Computed values

[r²SCAN with half a core hole] amorphous multicomponent oxide with In, Ga and Zn cations in a mole ratio of 1:3:2, O atom (neighbours Ga at 1.84 Å (which has 4 O), Ga at 1.88 Å (4 O), Ga at 1.98 Å (5 O), In at 2.53 Å (6 O); 2.4 Å from the defect) at an O vacancy (charge +2; the missing O was bonded to 1 In, 2 Ga and 1 Zn; nearest metals In at 2.1 Å, Zn at 2.3 Å, Ga at 2.4 Å, Ga at 2.4 Å and In at 2.8 Å) (remark: such values missed their lab check; a learned potential made the glass): defect-induced shift of the same atom's O K-edge onset = 0.53 eV, O K-edge NEXAFS centroid shift referenced to the same atom without the defect = -0.44 eV
[r²SCAN with half a core hole] amorphous Ga-Zn-O with Ga:Zn = 2:1, O atom (neighbours Ga at 1.76 Å (which has 4 O), Ga at 1.77 Å (4 O); 3.58 Å from the defect) at an O vacancy (charge +2; the missing O was bonded to 3 Ga and 1 Zn; nearest metals Ga at 2.4 Å, Ga at 2.4 Å, Ga at 2.5 Å, Zn at 2.7 Å and Zn at 3.0 Å) (remark: such values missed their lab check; a learned potential made the glass; includes a lasting rearrangement of the glass): defect-induced shift of the same atom's O K-edge onset = -1.29 eV, O K-edge NEXAFS centroid shift referenced to the same atom without the defect = -0.52 eV
[r²SCAN with a full core hole] amorphous In-Ga-O with In:Ga = 2:1, O atom (neighbours Ga at 1.93 Å (which has 5 O), In at 2.13 Å (5 O), In at 2.14 Å (5 O); 2.8 Å from the defect) at an O vacancy (charge 0; the missing O was bonded to 2 In and 1 Ga; nearest metals Ga at 1.7 Å, In at 1.9 Å, In at 2.4 Å, In at 3.0 Å and Ga at 3.1 Å) (remark: such values missed their lab check; a learned potential made the glass): defect-induced shift of the same atom's O K-edge onset = -0.27 eV, O K-edge NEXAFS centroid shift referenced to the same atom without the defect = 0.07 eV
[LAK with a full core hole on r²SCAN geometries] amorphous phase of InGaZnO4 (270 K/ps quench), O atom (neighbours Zn at 1.93 Å (which has 3 O), Zn at 2.02 Å (4 O), In at 2.10 Å (5 O), In at 2.25 Å (6 O); 2.25 Å from the defect) at an O vacancy (charge +2; the missing O was bonded to 1 In and 3 Zn; nearest metals Zn at 1.9 Å, Zn at 2.1 Å, In at 2.6 Å, Zn at 2.9 Å and Ga at 3.3 Å) (remark: such values missed their lab check; a learned potential made the glass; includes a lasting rearrangement of the glass): defect-induced shift of the same atom's O K-edge onset = 0.30 eV, O K-edge NEXAFS centroid shift referenced to the same atom without the defect = 0.33 eV